We ran r2SCAN+rVV10 on melt-quenched amorphous Al2O3-La2O3 (molar ratio 82:18) (remark: a learned potential made the glass) and found that its electronic dielectric constant is 3.14 and its static dielectric constant is 12.8.
When a-Fe76P24 is calculated with r2SCAN (remark: a learned potential made the glass), the harmonic heat capacity (500 K) is 0.481 J/(g K) and the harmonic heat capacity (600 K) is 0.486 J/(g K).
We ran r2SCAN+rVV10 on melt-quenched amorphous S59Ge21As20 (remark: a learned potential made the glass) and found that its harmonic heat capacity (500 K) is 0.486 J/(g K) and its harmonic heat capacity (600 K) is 0.492 J/(g K).
When melt-quenched amorphous ZnO-SnO2 (30 mol% SnO2, balance ZnO) is calculated with r2SCAN+rVV10 (remark: a learned potential made the glass; this method failed its lab check; its conductivities tend to be low), the Allen-Feldman thermal conductivity (600 K) is 0.905 W/(m K).
When melt-quenched amorphous MgO-SiO2 (molar ratio 63:37) is calculated with HSE06 (remark: a learned potential made the glass), the theoretical gap with tail states is 5.300 eV.
We ran HSE06 on an interstitial F atom in a-O-In-Ga-Zn (14.3 at.% In, 14.3 at.% Ga and 14.3 at.% Zn, balance O) (avg. over sites, E_F = 0 at the VBM, F₂ molecule reference) (remark: this method failed its lab check; a learned potential made the glass; the carrier often lies away from the defect) and found that its formation energy (charge 0) is -0.79 eV.
We ran r2SCAN+rVV10 on melt-quenched amorphous As38Se36Ge26 (remark: a learned potential made the glass; this method failed its lab check; its conductivities tend to be low) and found that its Allen-Feldman thermal conductivity (600 K) is 0.170 W/(m K).
We ran r2SCAN+rVV10 on amorphous Ge25Si11Se64 (remark: a learned potential made the glass) and found that its mean Born charge (Ge) is 2.23 e, its mean Born charge (Se) is -1.26 e and its mean Born charge (Si) is 2.32 e.
We ran r2SCAN+rVV10 on melt-quenched amorphous La2O3-SiO2-ZrO2-Sc2O3 (molar ratio 35.3:33.1:23:8.6) (remark: a learned potential made the glass; this method failed its lab check; its conductivities tend to be low) and found that its Allen-Feldman thermal conductivity (600 K) is 0.821 W/(m K).
We ran r2SCAN+rVV10 on melt-quenched amorphous Te50Sb27Ge17Se6 (remark: a learned potential made the glass; this method failed its lab check; its conductivities tend to be low) and found that its Allen-Feldman thermal conductivity (100 K) is 0.137 W/(m K), its Allen-Feldman thermal conductivity (150 K) is 0.142 W/(m K), its Allen-Feldman thermal conductivity (200 K) is 0.144 W/(m K), its Allen-Feldman thermal conductivity (250 K) is 0.145 W/(m K), its Allen-Feldman thermal conductivity (400 K) is 0.146 W/(m K) and its Allen-Feldman thermal conductivity (500 K) is 0.147 W/(m K).
When amorphous As15Ge13Se72 is calculated with r2SCAN+rVV10 (remark: a learned potential made the glass; this method failed its lab check; its conductivities tend to be low), the Allen-Feldman thermal conductivity (100 K) is 0.122 W/(m K), the Allen-Feldman thermal conductivity (150 K) is 0.129 W/(m K), the Allen-Feldman thermal conductivity (200 K) is 0.132 W/(m K), the Allen-Feldman thermal conductivity (250 K) is 0.134 W/(m K), the Allen-Feldman thermal conductivity (400 K) is 0.136 W/(m K) and the Allen-Feldman thermal conductivity (500 K) is 0.137 W/(m K).
We ran r2SCAN with HSE06's shift on melt-quenched amorphous Te73Ge19Se8 (remark: a learned potential made the glass; this method failed a lab check: Tauc gap, between like materials) and found that its theoretical Tauc gap is 0.696 eV.